| crystal | case | method | remark | result |
|---|---|---|---|---|
| amorphous SiO2 with 4.1 OH/nm² | band of the bend of OH bonded to Si (mixed with the motion of the slab's own bonds; Si-O stretch of OH bonded to Si; the 3rd highest in wavenumber of 4 such; one mode per cell) at the reacting site before the step O-H* + Hf(NEtMe)4 → O-Hf(NEtMe)3* + HNEtMe, cell area 1.5 nm² | GGA-PBEsol | not checked against measurements; one small patch, and a learned potential made the glass; less sure, as it couples to atoms that were held | IR intensity per cell with the field normal to the surface 55 km/mol |
| gas-phase oxidative addition CoCp(CO) + H2O → CoHCp(OH)(CO) | - | transition-state theory with Eckart tunneling on ωB97M-V//ωB97X-D3(BJ) | this method missed its lab check on rates; needs a change of spin, so may be far slower; may be far slower at low pressure | log10 of the singlet-channel reaction efficiency k/k_coll at 100 °C in the high-pressure limit -20.7; log10 of the singlet-channel reaction efficiency k/k_coll at 200 °C in the high-pressure limit -17.5; log10 of the singlet-channel reaction efficiency k/k_coll at 300 °C in the high-pressure limit -15.3; log10 of the singlet-channel reaction efficiency k/k_coll at 400 °C in the high-pressure limit -13.8 |